Simulation summary

Crystal & Symmetry & Method & Remark & E$_{form}$ [eV/atom] \\
\hline
TaPd$_{2}$Au intermetallic & #139 & DFT-r2SCAN & - & -0.34 \\
C26H26Br2N2S3 & P-1 & rVV10 & - & -0.09 \\
Ta$_{2}$NbW$_{5}$ intermetallic & #65 & optB88-vdW & doubtful: it includes the strain energy of another functional's geometry & -0.09 \\
VMoRh$_{10}$ intermetallic & #44 & DFT-r2SCAN & doubtful: it includes the strain energy of another functional's geometry & -0.21 \\
yttrium manganese iridium arsenide (Y$_{2}$MnIr$_{4}$As$_{3}$) & #115 & DFT-HSE06 & not the ground state; doubtful: it includes the strain energy of another functional's geometry & -0.86 \\
nickel cobalt germanide (Ni$_{2}$CoGe) & #216 & DFT-PBEsol & - & -0.18 \\
Co$_{4}$Fe intermetallic & #166 & MACE-MPA-0 (machine-learned potential) & - & 0.05 \\
Mg$_{4}$Pt$_{3}$Hg intermetallic & #123 & r²SCAN-L & doubtful: it includes the strain energy of another functional's geometry & -0.66 \\
hafnium sulfide (Hf$_{4}$S) & #221 & DFT (LDA) & doubtful: it includes the strain energy of another functional's geometry & -0.46 \\
Au$_{8}$Zn$_{2}$In intermetallic & #12 & DFT-r2SCAN & - & -0.15 \\
Mn$_{5}$Fe$_{2}$Co$_{7}$ intermetallic & #123 & DFT-HSE06 & doubtful: the cell isn't fully relaxed & -0.19 \\
CuSe2F & C2221 & DFT-r2SCAN & doubtful: it includes the strain energy of another functional's geometry & -0.66 \\